{"formula": "amorphous Si3N4 with 4.3 NH2 and 4.3 NH per nm²", "case": "CF3C2H4SH adsorbed, 1.16 nm² cell", "xc": "r2SCAN+rVV10", "remark": "one patch of a glass that a learned potential made; the slab has a lower form", "d(H_ads–N_surf), shortest [Å]": 2.03, "d(S_ads–H_surf), shortest [Å]": 2.59, "net molecular charge in the adsorbed state (Bader partitioning) [e]": -0.05}